First-principles data

compound & system & functional & remark & result \\
\hline
loss of one H atom from adsorbed CHNH2 to the Rh(111) surface, leaving CHNH* and H* & - & rev-vdW-DF2 & not checked against measurements & reaction energy (each species adsorbed separately) -0.09 eV \\
Ir(111)-(2×2) with 0.25 ML of O in fcc sites & surface Ir atom (bonded to 9 Ir, and to O of the adsorbate; 1.2 Å below the adsorbate-free surface's top heavy atom) beside intact adsorbed EtOH, coverage 0.98 per nm² & PBEsol ΔSCF on r²SCAN+rVV10 geometries & - & core-level Ir 4f7/2 binding energy (from the Fermi level, calibrated to one measured line) 60.46 eV; core-level Ir 4f7/2 binding-energy shift (relative to the substrate's own line) -0.34 eV \\
an isolated pair of neutral F and Au atoms & lowest electronic state found, relative to the separate atoms & scalar-relativistic LDA & not checked against measurements & interaction energy (1.2 Å apart) 21.47 eV; interaction energy (1.3 Å apart) 10.27 eV; interaction energy (1.4 Å apart) 3.570 eV; interaction energy (1.5 Å apart) -0.322 eV; interaction energy (1.6 Å apart) -2.482 eV; interaction energy (1.8 Å apart) -4.069 eV \\
disordered RuO2 layer on Ru(0001), with 3.8 OH per nm² (a model of ruthenium's native oxide) & reaction SiMe3(NMe2) → SiC5H15N(H)* (in which the surface's O-H bond parts, with what it took from the surface in brackets; SiMe3(NMe2) = (dimethylamino)trimethylsilane), 1.57 nm² cell & rev-vdW-DF2//r²SCAN+rVV10 & not checked against measurements; its electronic state is in doubt; one patch of a glass that a learned potential made & reaction energy (from the separated reactants to the adsorbed products) -1.32 eV \\